Computed values

1. +2 charged peroxide defect (self-trapped holes) in amorphous indium gallium zinc oxide (In:Ga:Zn = 5:1:3), on atoms within a few Å of an O site at the top of the valence band, originally bonded to Zn at 1.95 Å, Zn at 2.05 Å, In at 2.15 Å, In at 2.19 Å: DD-PBE0 (remark: a learned potential made the glass; not checked against measurements, and a related check on crystals missed; one site in one model) (2+/0) thermodynamic transition level below the conduction band edge 1.78 eV, (2+/0) thermodynamic transition level above the valence band edge 1.19 eV
2. self-trapped holes (a peroxide at charge +2) in amorphous In-Zn oxide (In:Zn = 5:1), on atoms within a few Å of an O site at the top of the valence band, originally bonded to Zn at 1.97 Å, Zn at 1.98 Å, In at 2.18 Å, Zn at 2.19 Å, In at 2.61 Å: HISS (remark: a learned potential made the glass; not checked against measurements, and a related check on crystals missed; one site in one model) (2+/0) thermodynamic transition level below the conduction band edge 1.30 eV, (2+/0) thermodynamic transition level above the valence band edge 1.38 eV
3. O vacancy in low-density a-InGaZnO4 (density 5.24 g/cm³), S6 (168-atom structural model): HISS (remark: a learned potential made the glass; not checked against measurements; corrected for the glass's own relaxation) E_C − ε(+2/0) with each charge state at its lowest-energy site 0.40 eV
4. N dopant at the O site of amorphous In-Zn-O with cation ratio In:Zn = 1:5, O site, d(O–Zn) = 1.96, 1.98, 2.00 Å and d(O–In) = 2.23 Å in the defect-free cell: HISS (remark: a learned potential made the glass; not checked against measurements, and a related check on crystals missed; one site in one model) (+/-) thermodynamic transition level below the conduction band edge 1.15 eV, (+/-) thermodynamic transition level above the valence band edge 1.67 eV